Simulation summary

crystal & symmetry & method & result \\
\hline
LaSc2Ga4 & No. 71 & r²SCAN & mean atoms-in-molecules (AIM) basin volume for La 22.8 Å³; mean atoms-in-molecules (AIM) basin volume for Sc 13.4 Å³; mean atoms-in-molecules (AIM) basin volume for Ga 25.7 Å³ \\
CdZrWO6 & No. 102 & r²SCAN & mean atoms-in-molecules (AIM) basin volume for Cd 14.0 Å³; mean atoms-in-molecules (AIM) basin volume for Zr 10.2 Å³; mean atoms-in-molecules (AIM) basin volume for W 8.6 Å³; mean atoms-in-molecules (AIM) basin volume for O 13.5 Å³ \\
Ca4TiTa3N8 & No. 166 & r²SCAN & mean atoms-in-molecules (AIM) basin volume for Ca 11.1 Å³; mean atoms-in-molecules (AIM) basin volume for Ti 8.2 Å³; mean atoms-in-molecules (AIM) basin volume for Ta 10.6 Å³; mean atoms-in-molecules (AIM) basin volume for N 13.3 Å³ \\
Cs2CrCl4 & I4/mmm & r²SCAN+U+rVV10 & mean atoms-in-molecules (AIM) basin volume for Cs 37.1 Å³; mean atoms-in-molecules (AIM) basin volume for Cr 11.3 Å³; mean atoms-in-molecules (AIM) basin volume for Cl 30.7 Å³ \\
V2GaSn2 & Cmce & r²SCAN & mean atoms-in-molecules (AIM) basin volume for V 12.4 Å³; mean atoms-in-molecules (AIM) basin volume for Ga 17.0 Å³; mean atoms-in-molecules (AIM) basin volume for Sn 23.6 Å³ \\
AmOS & No. 64 & r²SCAN & mean atoms-in-molecules (AIM) basin volume for Am 18.2 Å³; mean atoms-in-molecules (AIM) basin volume for O 13.3 Å³; mean atoms-in-molecules (AIM) basin volume for S 21.8 Å³ \\
MgPd4 & No. 87 & r²SCAN & mean atoms-in-molecules (AIM) basin volume for Mg 5.4 Å³; mean atoms-in-molecules (AIM) basin volume for Pd 17.6 Å³ \\
Sc3P2S & P-3m1 & r²SCAN & mean atoms-in-molecules (AIM) basin volume for Sc 10.6 Å³; mean atoms-in-molecules (AIM) basin volume for P 26.7 Å³; mean atoms-in-molecules (AIM) basin volume for S 25.8 Å³ \\
LaIn3Cl6 & P21/c & r²SCAN+rVV10 & mean atoms-in-molecules (AIM) basin volume for La 20.7 Å³; mean atoms-in-molecules (AIM) basin volume for In 30.5 Å³; mean atoms-in-molecules (AIM) basin volume for Cl 33.5 Å³ \\
C18H9BF10N2 & No. 2 & r²SCAN+rVV10 & mean atoms-in-molecules (AIM) basin volume for C 8.8 Å³; mean atoms-in-molecules (AIM) basin volume for H 5.9 Å³; mean atoms-in-molecules (AIM) basin volume for B 2.2 Å³; mean atoms-in-molecules (AIM) basin volume for N 13.3 Å³; mean atoms-in-molecules (AIM) basin volume for F 14.9 Å³ \\
rocksalt RbCl & No. 225 & r²SCAN+rVV10 & mean atoms-in-molecules (AIM) basin volume for Rb 28.9 Å³; mean atoms-in-molecules (AIM) basin volume for Cl 39.9 Å³ \\
In4Sn3O12 & No. 2 & r²SCAN & mean atoms-in-molecules (AIM) basin volume for In 11.7 Å³; mean atoms-in-molecules (AIM) basin volume for Sn 10.3 Å³; mean atoms-in-molecules (AIM) basin volume for O 12.8 Å³ \\
Li4NiPtO6 & C2 & r²SCAN+U & mean atoms-in-molecules (AIM) basin volume for Li 2.8 Å³; mean atoms-in-molecules (AIM) basin volume for Ni 6.7 Å³; mean atoms-in-molecules (AIM) basin volume for Pt 12.1 Å³; mean atoms-in-molecules (AIM) basin volume for O 12.1 Å³ \\
TaNiRhPd & No. 47 & r²SCAN & mean atoms-in-molecules (AIM) basin volume for Ta 12.6 Å³; mean atoms-in-molecules (AIM) basin volume for Ni 11.8 Å³; mean atoms-in-molecules (AIM) basin volume for Rh 15.8 Å³; mean atoms-in-molecules (AIM) basin volume for Pd 15.5 Å³ \\
Y3FeCo6Ni2 & R-3m & r²SCAN & mean atoms-in-molecules (AIM) basin volume for Y 14.4 Å³; mean atoms-in-molecules (AIM) basin volume for Fe 15.1 Å³; mean atoms-in-molecules (AIM) basin volume for Co 14.9 Å³; mean atoms-in-molecules (AIM) basin volume for Ni 13.8 Å³ \\
SrGe2O3S2 & No. 14 & r²SCAN & mean atoms-in-molecules (AIM) basin volume for Sr 19.2 Å³; mean atoms-in-molecules (AIM) basin volume for Ge 9.5 Å³; mean atoms-in-molecules (AIM) basin volume for O 15.1 Å³; mean atoms-in-molecules (AIM) basin volume for S 32.7 Å³ \\
RbHgNpTe3 & Cmcm & r²SCAN+rVV10 & mean atoms-in-molecules (AIM) basin volume for Rb 29.2 Å³; mean atoms-in-molecules (AIM) basin volume for Hg 26.8 Å³; mean atoms-in-molecules (AIM) basin volume for Np 23.6 Å³; mean atoms-in-molecules (AIM) basin volume for Te 45.4 Å³ \\
C16H17IN2O3 & No. 2 & r²SCAN+rVV10 & mean atoms-in-molecules (AIM) basin volume for C 9.3 Å³; mean atoms-in-molecules (AIM) basin volume for H 6.0 Å³; mean atoms-in-molecules (AIM) basin volume for O 17.6 Å³; mean atoms-in-molecules (AIM) basin volume for N 13.5 Å³; mean atoms-in-molecules (AIM) basin volume for I 46.8 Å³ \\
Ba2IrPt3Sn4 & P-4m2 & r²SCAN & mean atoms-in-molecules (AIM) basin volume for Ba 25.1 Å³; mean atoms-in-molecules (AIM) basin volume for Ir 25.5 Å³; mean atoms-in-molecules (AIM) basin volume for Pt 26.8 Å³; mean atoms-in-molecules (AIM) basin volume for Sn 20.9 Å³ \\
TmBi2O4Cl & No. 123 & r²SCAN & mean atoms-in-molecules (AIM) basin volume for Tm 11.9 Å³; mean atoms-in-molecules (AIM) basin volume for Bi 19.8 Å³; mean atoms-in-molecules (AIM) basin volume for O 12.9 Å³; mean atoms-in-molecules (AIM) basin volume for Cl 28.1 Å³ \\
La3Mg7Ag4 & No. 12 & r²SCAN & mean atoms-in-molecules (AIM) basin volume for La 27.1 Å³; mean atoms-in-molecules (AIM) basin volume for Mg 12.1 Å³; mean atoms-in-molecules (AIM) basin volume for Ag 43.9 Å³ \\
ZrTaAs & No. 139 & r²SCAN & mean atoms-in-molecules (AIM) basin volume for Zr 15.6 Å³; mean atoms-in-molecules (AIM) basin volume for Ta 16.6 Å³; mean atoms-in-molecules (AIM) basin volume for As 23.1 Å³ \\
Mg3Rh3Si8 & F-43m & r²SCAN & mean atoms-in-molecules (AIM) basin volume for Mg 7.2 Å³; mean atoms-in-molecules (AIM) basin volume for Rh 21.9 Å³; mean atoms-in-molecules (AIM) basin volume for Si 16.8 Å³ \\
In3VO6 & R-3 & r²SCAN+U & mean atoms-in-molecules (AIM) basin volume for In 12.3 Å³; mean atoms-in-molecules (AIM) basin volume for V 7.9 Å³; mean atoms-in-molecules (AIM) basin volume for O 13.2 Å³ \\